We ran r2SCAN+U, Reuss's bound at 300 K on TiLaSbO6 (space group P6_322, No. 182) and found that its B_Reuss at 300 K at the r2SCAN+U level is 138.8 GPa.